{"compound": "BaSrH3NO6", "space_group": "No. 174", "method": "MACE-MPA-0 (machine-learned potential)", "remark": "doubtful: the cell and its end members may not have kept one structure", "E_mix (ref. Sr2H3NO6 and Ba2H3NO6, both P-62m) [meV atom⁻¹]": 3.272}